Calculated properties

BEEF-vdW predicts that Bi5SbAs3Se3 (space group Cm, no. 8) (remark: doubtful: it includes the strain energy of another functional's geometry) has an E_mix (ref. Bi2AsSe and Sb2AsSe, both R-3m) of 0.972 meV per atom.